Simulation summary

r2SCAN run on (201) BePdSe₂ surface (No. 115) (remark: may be polar) finished: surface energy per unit area = 0.74 J m⁻²
HSE06 run on MgTlSb (P4/nmm) finished: calculated Eg^dir = 1.23 eV